When the Li_Ga-Zr_Ga associate in monoclinic Ga2O3 (charge -1, on the Ga site with 6 O at 1.94 to 2.07 Å, atom: Li with 6 O at 1.95 to 2.36 Å, part of the defect) is calculated with PBEsol ΔSCF on r2SCAN geometries (remark: such values missed their lab check, which had only other elements), the Li 1s XPS chemical shift vs. Li on the Ga site (q = -2) is 0.56 eV.